Calculations on the •Si≡Si3 defect near the HfO$_{2}$/Si(001) interface (0.7 Å into the Si from interface 2, the lower (001) face of Si against HfO2, total charge 0, reaction: Si• + H2O → Si-OH + H) with RPBE (remark: one path at one site in one model; the released atom ends up bonded, not free; an end point may not be fully relaxed; not checked against measurements) yield an initial-state energy on the reaction path, measured from the bare neutral dangling bond and isolated H$_{2}$O of -0.05 eV.